DFT (r2SCAN) run on InGaZnO4 in a low-density amorphous state at 4.75 g/cm³, In atom (neighbours O at 2.09, 2.13, 2.18 and 2.24 Å; H at 1.79 Å; nearest metal Ga at 2.99 Å; 1.79 Å from the defect) at an O vacancy holding two H (charge 0; as two H on metals; the missing O was bonded to 2 In, 1 Ga and 1 Zn; nearest metals In at 2.0 Å, Ga at 2.3 Å, Zn at 2.6 Å, In at 2.6 Å and Zn at 3.5 Å) (remark: such values missed their lab check, which had only other elements; a learned potential made the glass; includes a lasting rearrangement of the glass) finished: ¹¹⁵In NQCC (C_Q) = -92 MHz, electric-field-gradient (EFG) asymmetry η = 0.87
hybrid DFT (HSE06) run on rutile tin dioxide in P42/mnm, tin-site osmium, charge +1, spin 3/2, about D2h symmetry, nucleus: O with 1 Os at 1.98 Å and 2 Sn at 2.12 Å, 1.98 Å from the atom with the most spin, mean of 2 alike finished: site-projected net spin of p character (PAW sphere) = 0.064 electrons
r2SCAN ΔSCF on r2SCAN+rVV10 geometries run on Si3N4(0001) (β phase, OH: 6.0 nm⁻², NH: 6.0 nm⁻²), In atom (bonded to 3 C, and to O of the surface) of intact adsorbed InMe3, θ = 0.67 nm⁻² (remark: its lab check passed, but had no case like this; the surface is metastable, as it has a lower form; its calibration, in a metal, may not carry over) finished: In 3d5/2 binding energy (referenced to the vacuum level of the adsorbate-free surface, calibrated to one measured line) = 449.51 eV
RPBE//rev-vdW-DF2 run on an adlayer of atomic Cu on Al/Cu-terminated η2-CuAl(001) (axes b < c < a), 1.23 nm² cell (remark: not checked against measurements) finished: integral formation energy per adsorbate at 0.8 nm⁻², Cu(s) reference = 0.47 eV, integral formation energy per adsorbate at 8.1 nm⁻², Cu(s) reference = -0.06 eV, integral formation energy per adsorbate at 20.3 nm⁻², Cu(s) reference = 0.04 eV, integral formation energy per adsorbate at 23.5 nm⁻², Cu(s) reference = 0.06 eV
PBEsol ΔSCF on r2SCAN+rVV10 geometries run on OH-terminated α-cristobalite SiO2(101) bearing 4.9 single Si–OH groups per square nanometer, C atom (in a molecule with no bond to the surface; bonded to 3 H and Si; one of 3 alike) of intact adsorbed SiMe3(OMe), θ = 0.61 nm⁻² (remark: not checked against measurements) finished: C 1s XPS binding-energy shift relative to C bonded to 3 H and Si in gas-phase trimethylmethoxysilane = -0.08 eV
CCSD(T)//ωB97X-D3(BJ) run on gas-phase addition of HF to MoOCl4 to form Mo(OH)Cl4F (remark: not checked against measurements; its basis overbinds saddles with such heavy atoms, so the barrier is probably too low) finished: H(TS) − H(separated reactants) at 298 K on the singlet (S = 0) surface = 120.5 kJ/mol
DD-r2SCAN run on rutile TiO2 in P42/mnm, Ru on Ti's site, net spin 3 μB at charge +1 and 2 μB at charge 0, in a metastable form at charge +1 (remark: depends on the cell's size; such values missed their lab check) finished: vertical emission energy for radiative capture of an electron by the defect in charge state +1 = 0.93 eV, vertical absorption energy for exciting an electron from the defect at charge 0 to the conduction band = 2.59 eV
RPBE//rev-vdW-DF2 run on H2O adsorbed on Si-terminated IrSi(011) (axes b < a < c) precovered with 5.1 OH per nm², slab cell with a surface area of 1.57 nm² (remark: the same calculation in rev-vdW-DF2 missed its lab check on clean surfaces) finished: energy of adsorption (negative = exothermic) = -0.19 eV
HSE06 on r2SCAN geometries run on Zn2SnO4 (P4122) with W on 25% of the Sn sites (3.1×10²¹ cm⁻³), periodic array of neutral dopants, at the undoped r2SCAN lattice, no spin-orbit coupling (remark: not checked against measurements; one dopant per cell can't show mixed charge states) finished: ratio of free-carrier concentration in the host bands to dopant concentration = 0.00
DFT (r2SCAN) run on amorphous In-Zn mixed oxide with a molar In-to-Zn ratio of 1:1, In atom (bonded to 6 O; 3.41 Å from the defect) at interstitial H (charge -1; as a hydroxyl; nearest metals In at 2.6 Å, In at 2.7 Å, In at 3.2 Å, In at 3.2 Å and In at 3.4 Å) (remark: not checked against measurements; a learned potential made the glass; it may ionize in a larger cell; metals trap two of the electrons, and in HSE06 such forms are almost never as stable as charge +1; without the cell's charged background, about 0.2 eV higher per unit of positive charge; with the core hole its sign may differ) finished: initial-state In 1s core-level shift (CLS) from the mean In binding energy in the defect-free film = -0.19 eV, In 1s BE shift (initial state only, same atom, defective minus pristine) = -0.16 eV
optB86b-vdW on r2SCAN geometries run on Ti2CN in I41/amd, Fe on Ti's site, an ordered alloy finished: Fe site moment, m(Fe) = 2.26 μB
hybrid DFT (HSE06) run on ordered In0.25Al0.75As in P-43m, arsenic-site iodine, chemically ordered alloy finished: closest iodine–aluminum distance, charge state +2 = 2.85 angstrom, displacement of I from the lattice site in charge state +2 = 0.02 angstrom, closest iodine–aluminum distance, charge state 0 = 2.80 angstrom, displacement of I from the lattice site in charge state 0 = 0.21 angstrom
DFT (r2SCAN) run on tantalum diboride (TaB2) in P6/mmm, vacancy-assisted tungsten migration, replacing tantalum, with a tantalum-site vacancy as its partner finished: QTAIM (Bader) net atomic charge of W at the saddle point = 0.81 e, μ(W) at the transition state = 0 μB, relaxation volume at the saddle point = 3.3 Å^3, closest W-B contact in the saddle-point configuration = 2.23 angstrom, closest W-Ta contact in the saddle-point configuration = 2.59 angstrom
rev-vdW-DF2 run on a single Ta adatom on monolayer 1T-HfS2 (remark: the same calculation in r2SCAN+rVV10 missed its lab check on metal adatoms) finished: adatom adsorption energy, E_ads = E(slab+atom) − E(slab) − E(atom) = -5.473 eV
DFT (r2SCAN) run on diplatinum silicide (Pt2Si) in I4/mmm, mode I cleavage on (110), split across an interplanar gap of 1.39 Å, exposing platinum on one face and silicon on the opposite face finished: rigid-body separation energy E_sep at a crack opening of 1.05 Å = 2.592 J/m², rigid-body separation energy E_sep at a crack opening of 1.4 Å = 3.184 J/m², rigid-body separation energy E_sep at a crack opening of 1.9 Å = 3.694 J/m², rigid-body separation energy E_sep at a crack opening of 2.6 Å = 4.069 J/m², rigid-body separation energy E_sep at a crack opening of 3.6 Å = 4.285 J/m², rigid separation energy in the large-separation limit = 4.365 J/m²
r2SCAN+rVV10 run on a free-standing (100) film of 6 cation layers cut from polar orthorhombic (Pca21) HfO2, polar axis c, with 1 × (3 O replaced by 2 N) on each face per 25 Å² cell (remark: not checked against measurements; the k-mesh can miss a band edge) finished: two-surface average ionization energy (IE) = 6.99 eV, χ (mean of both faces) = 3.48 eV